C2H5 adsorbed on Ru(0001) precovered with 0.6 cymene per nm², 1.59 nm² cell, cymene: p-cymene by RPBE//rev-vdW-DF2 (remark: the same calculation in rev-vdW-DF2 missed its lab check on clean surfaces; the clean surface's cell may differ in width) => coverage-induced change in adsorption energy from the clean surface (positive if weaker) 0.11 eV